crystal, system, functional, remark, result
silicon dangling bond (three carbon neighbors) with added hydrogen near the interface between SiO₂ and the polar faces of 4H-SiC, 0.8 Å into the 4H-SiC from its (0001) silicon-face interface with SiO₂ (interface 1), HSE06 hybrid DFT, one site in one model, net spin moment (charge state 0) 0.00 μB
an O vacancy with added N near the interface of amorphous Al2O3 on amorphous InGaZnO4, 1.2 Å into the amorphous Al2O3 from interface 1, HSE06 hybrid DFT, one site in one model, "net spin moment (charge state +1) 0.00 μB; length of the N atom's shortest bond, to O (charge state +1) 1.45 Å; intrinsic atomic orbital (IAO) charge of the N atom (charge state +1) -0.65 e"
V_O + NH complex near the a-SiO₂/a-InGaZnO₄ interface, 6.4 Å into the a-InGaZnO₄ from interface 1, HSE06 hybrid DFT, one site in one model; the passivant doesn't stay bonded at the defect, "net spin moment (charge state +4) 2 μB; largest Hirshfeld spin of one atom, on N (charge state +4) 0.98 μB"
H_i in the interfacial region of SiO₂ on Si(110), "5.2 Å from interface 2 in a-SiO₂, bonded to 1 O for q = +1 and to 1 Si for q = -1", HSE06 hybrid DFT, one site in one model; its depth differs with its charge, "net spin moment (charge state +1) 0.00 μB; length of the H atom's shortest bond, to O (charge state +1) 0.997 Å; intrinsic atomic orbital (IAO) charge of the H atom (charge state +1) 0.43 e"
O vacancy near the amorphous HfO₂/amorphous InGaZnO₄ interface, "interface 2, depth 0.1 Å into a-InGaZnO₄, CN(Hf) = 2, CN(In) = 1, CN(Zn) = 1", HSE06 hybrid DFT, one site in one model, "net spin moment (charge state +2) 0.00 μB; shortest distance across the vacancy, Zn-In (charge state +2) 3.03 Å"
V_O with added N near the a-Al₂O₃/a-InGa₃Zn₂O₈ interface, 0.3 Å into the a-InGa₃Zn₂O₈ from interface 1, HSE06 hybrid DFT, one site in one model, "net spin moment (charge state +4) 1 μB; length of the N atom's shortest bond, to O (charge state +4) 1.132 Å; intrinsic atomic orbital (IAO) charge of the N atom (charge state +4) 0.06 e; largest Hirshfeld spin of one atom, on N (charge state +4) 0.47 μB"